Computed values

According to r²SCAN+rVV10, Ir(111)-supported Sn4 cluster (energetically preferred 3D or upright adsorption geometry) has a shortest intracluster Sn–Sn distance of 2.94 Å, a nearest-neighbour distance to surface Ir of 2.56 Å, a Q_Bader of the cluster of 1.69 e, a μ_spin(cluster), Hirshfeld of 0.0 Bohr magnetons and a metal–support adhesion energy of the whole cluster, with the free cluster held in its adsorbed shape (positive if bound) of 9.97 eV.